Simulation summary

When IrAl₃ (Pm3̄m) is calculated with PBEsol, the ρ is 7.960 g/cm^3, the avg. NN distance rNN is 2.721 Å, the cell length a is 3.848 Å and the mean Ir-site bond distance (CN = 12) is 2.721 Å.
When Lu₂CoIn₃ (P6₃/mmc) (alternating spin-up and spin-down (0001) planes) is calculated with PBEsol, the ρ is 10.11 g/cm^3 and the avg. NN distance rNN is 2.851 Å.
When ReRh₃ (P6₃/mmc) is calculated with PBE, the ρ is 14.52 g/cm^3, the avg. NN distance rNN is 2.679 Å, the cell length a is 5.482 Å, the unit cell dimension c is 4.349 Å and the mean Re-site bond distance (CN = 12) is 2.710 Å.
We ran PBEsol on Zr₃Nb₃Ga₂ (Pmm2) and found that its ρ is 7.848 g/cm^3, its avg. NN distance rNN is 2.689 Å, its cell length a is 5.220 Å, its cell parameter along the b axis is 5.342 Å, its unit cell dimension c is 5.250 Å and its mean Zr-site bond distance (CN = 14) is 3.065 Å.
When InBPSb (Pmm2) is calculated with PBE, the ρ is 5.236 g/cm^3, the avg. NN distance rNN is 2.222 Å, the cell length a is 3.245 Å, the cell parameter along the b axis is 4.024 Å, the unit cell dimension c is 6.760 Å and the mean B-site bond distance (CN = 4) is 2.168 Å.
We ran PBE on ordered GaP₀.₅As₀.₅ (R3m) (R3m-ordered, unlike-pair fraction 12%) and found that its ρ is 4.566 g/cm^3, its avg. NN distance rNN is 2.418 Å, its cell length a is 3.992 Å and its unit cell dimension c is 77.56 Å.
When MgLu₂O₄ (I4/mmm) is calculated with r2SCAN, the ρ is 9.053 g/cm^3, the avg. NN distance rNN is 2.003 Å, the cell length a is 3.730 Å, the unit cell dimension c is 11.56 Å and the average distance from the Lu site to the atoms in its nearest-neighbour shell is 2.114 Å.
When cubic perovskite potassium manganese fluoride ((001) in-plane biaxial strain of -2%) is calculated with PBEsol, the ρ is 3.517 g/cm^3, the avg. NN distance rNN is 2.234 Å, the minimum first-shell coordination distance d_min of K is 2.898 Å, the distance from potassium to the furthest atom in its first coordination sphere is 2.950 Å and the relative change in the (001) interplanar spacing is 1.497 %. As measured, unstrained KMnF3 (perovskite, Pm-3m) has a density of 3.38 g/cm³ (X-ray density).
We ran PBEsol on wurtzite indium nitride and found that its ρ is 6.900 g/cm^3, its avg. NN distance rNN is 2.157 Å, its cell length a is 3.539 Å, its unit cell dimension c is 5.717 Å and its mean N-site bond distance (CN = 4) is 2.159 Å. As measured, it has a density of 6.88 g/cm³ (hexagonal, 298 K) and a = 3.544 Å.
We ran PBEsol on potassium hexafluorocobaltate(III) (Fm3̄m) ((001) in-plane biaxial strain of +3%) and found that its ρ is 2.772 g/cm^3, its avg. NN distance rNN is 2.210 Å, its minimum first-shell coordination distance d_min of Co is 1.873 Å, its distance from cobalt to the furthest atom in its first coordination sphere is 1.951 Å and its relative change in the (001) interplanar spacing is -1.340 %. When unstrained K3CoF6 (cubic, Fm-3m) is measured, the density is 3.11 g/cm³.
We ran PBE on Hf₂GeSiO₈ (I4̄m2) and found that its ρ is 7.100 g/cm^3, its avg. NN distance rNN is 1.772 Å, its cell length a is 6.674 Å, its unit cell dimension c is 6.150 Å and its mean Ge-site bond distance (CN = 4) is 1.753 Å.
When cubic aluminum fluoride ((001) in-plane biaxial strain of -1%) is calculated with PBEsol, the ρ is 2.976 g/cm^3, the avg. NN distance rNN is 1.801 Å, the minimum first-shell coordination distance d_min of F is 1.795 Å, the distance from fluorine to the furthest atom in its first coordination sphere is 1.818 Å and the relative change in the (001) interplanar spacing is 0.249 %. As measured, unstrained AlF3 (trigonal, R-3c) has a density of 3.1 g/cm³.
We ran PBE on ordered Ta₀.₅Nb₀.₅W (Pm) and found that its ρ is 15.69 g/cm^3 and its avg. NN distance rNN is 2.779 Å.
We ran PBE on In3Ga2Sb2As3 (R3m) and found that its ρ is 5.288 g/cm^3, its avg. NN distance rNN is 2.631 Å, its cell length a is 4.385 Å, its unit cell dimension c is 53.86 Å and its mean Sb-site bond distance (CN = 4) is 2.746 Å.
We ran PBE+D3(BJ) on gallium(III) selenide (R3̄m) and found that its ρ is 5.905 g/cm^3, its avg. NN distance rNN is 2.551 Å, its cell length a is 3.730 Å, its unit cell dimension c is 26.35 Å and its mean Ga-site bond distance (CN = 6) is 2.636 Å.
When NbSe₂F (P4/mmm) is calculated with PBEsol, the ρ is 4.493 g/cm^3, the avg. NN distance rNN is 2.253 Å, the cell length a is 4.962 Å, the unit cell dimension c is 4.052 Å and the shortest Nb nearest-neighbor distance is 2.026 Å.